r2SCAN+D3(BJ) gives ScIn3Se4Te2 (#8) a mean distance from the In site to its first shell of neighbours of 2.927 Å.